DFT results

At the r²SCAN, without spin-orbit coupling, averaged at 300 K level, Ca₅Sb₂O₂ in No. 55 shows an average hole effective mass of 0.32 m_0.

According to r²SCAN, averaged at 300 K, Ge₂SiTe₃ in No. 156 has an average hole effective mass of 0.17 m_0.

According to r²SCAN+rVV10, averaged at 300 K, Ag₃In₃Te₄I₄ in No. 81 has an average hole effective mass of 0.79 m_0.

At the r²SCAN+rVV10, averaged at 300 K level, niobium oxide diiodide in No. 5 shows an average hole effective mass of 2.469 m_0.

At the a calculation of effective masses (r²SCAN on HSE06's structure, without spin-orbit coupling) level, KLuZnSe₃ in No. 63 shows an average hole effective mass of 0.66 m_0, an electron DOS mass of 0.49 m_0, an electron effective mass in the lightest direction of 0.25 m_0, a largest principal value of the conduction-band effective mass tensor of 0.83 m_0, a vertical energy gap from the conduction band edge to the next band up of 0.51 eV and a hole DOS mass of 1.19 m_0.

At the r²SCAN+rVV10, averaged at 300 K level, CrSI in No. 59 shows an average hole effective mass of 1.52 m_0.

According to r²SCAN, averaged at 300 K, LaCd₂SbO₆ in No. 7 has an average hole effective mass of 4.35 m_0.

At the r²SCAN, averaged at 300 K level, β-bismuth monoiodide shows an average hole effective mass of 0.65 m_0.

According to r²SCAN+rVV10, averaged at 300 K, rhodium(III) iodide in No. 2 has an average hole effective mass of 4.10 m_0.

According to a calculation of effective masses (r²SCAN on HSE06's structure, without spin-orbit coupling), K₂Cd₂O₃ in No. 14 has an average hole effective mass of 1.63 m_0, an electron DOS mass of 0.25 m_0, an electron effective mass in the lightest direction of 0.24 m_0, a largest principal value of the conduction-band effective mass tensor of 0.29 m_0, a vertical energy gap from the conduction band edge to the next band up of 4.03 eV and a hole DOS mass of 2.11 m_0.

According to a calculation of effective masses (r²SCAN on HSE06's structure, without spin-orbit coupling), ZnAlAsSe in R3m has an average hole effective mass of 0.53 m_0, an electron DOS mass of 0.14 m_0, an electron effective mass in the lightest direction of 0.14 m_0, a largest principal value of the conduction-band effective mass tensor of 0.16 m_0, a vertical energy gap from the conduction band edge to the next band up of 1.01 eV and a hole DOS mass of 1.31 m_0.

At the r²SCAN, averaged at 300 K level, TlSr₂SbO₆ in No. 148 shows an average hole effective mass of 2.37 m_0.